DFT results

PBE+rVV10L run on ScHf3ZrAlN2 (P3m1) (remark: doubtful: it includes the strain energy of another functional's geometry) finished: mixing energy relative to ScHf4AlN2 and ScZr4AlN2 in the P-6m2 structure = 2.063 meV per atom